DFT results

Zn2SnGeO6 (Ima2) by rigid-ion Morse (force field) (remark: doubtful: the cell and its end members may not have kept one structure) => formation energy referenced to the Ibam phases of ZnGeO3 and ZnSnO3 -2.260 meV/atom